Compound & Space group & Theory & Result & experimental value \\
\hline
Lu₃Ag₂Al & P-3m1, trigonal & r2SCAN meta-GGA & density 9.624 g/cm³; mean distance to the nearest neighbour 3.014 Å; lattice constant a 4.993 Å; lattice constant c 6.135 Å; mean distance from the Lu site to its 14 nearest neighbours 3.265 Å & - \\
KTaAs₂ & I-42d, tetragonal & r2SCAN meta-GGA & density 4.558 g/cm³; mean distance to the nearest neighbour 2.678 Å; lattice constant a 7.133 Å; lattice constant c 10.60 Å; mean distance from the As site to its 2 nearest neighbours 2.443 Å & - \\
NaTaO3 & R-3 & r2SCAN meta-GGA & density 6.525 g/cm³; mean distance to the nearest neighbour 2.002 Å; lattice constant a 5.335 Å; lattice constant c 15.61 Å; mean distance from the Na site to its 6 nearest neighbours 2.410 Å & NaTaO3 (Pnma): density = 7.127 g/cm³ (single crystal) \\
Ca₂Rh₃Cu₂B₄ & Fmmm, orthorhombic & r2SCAN meta-GGA & density 6.371 g/cm³; mean distance to the nearest neighbour 2.258 Å; lattice constant a 5.425 Å; lattice constant b 9.652 Å; lattice constant c 11.13 Å; mean distance from the Cu site to its 4 nearest neighbours 2.079 Å & - \\
Sc₂MoGa₃ & R-3m, rhombohedral & r2SCAN meta-GGA & density 6.243 g/cm³; mean distance to the nearest neighbour 2.773 Å; lattice constant a 5.308 Å; lattice constant c 12.92 Å; mean distance from Ga to its 6 nearest neighbours 2.650 Å & - \\
LaTeCl & P6₃mc, hexagonal & rev-vdW-DF2 & density 5.031 g/cm³; mean distance to the nearest neighbour 3.012 Å; lattice constant a 4.770 Å; lattice constant c 10.12 Å; mean distance from the La site to its 6 nearest neighbours 3.072 Å & - \\
Li2InBS4 & I-4 & HSE06 hybrid DFT & density 2.970 g/cm³; mean distance to the nearest neighbour 2.131 Å; lattice constant a 5.513 Å; lattice constant c 9.851 Å; mean distance from the Li site to its 4 nearest neighbours 2.447 Å & - \\
Ga₂AlN₂Sb & P3m1, trigonal & r2SCAN meta-GGA & density 5.348 g/cm³; mean distance to the nearest neighbour 2.063 Å; lattice constant a 3.136 Å; lattice constant c 23.06 Å; mean distance from the Sb site to its 4 nearest neighbours 3.036 Å & - \\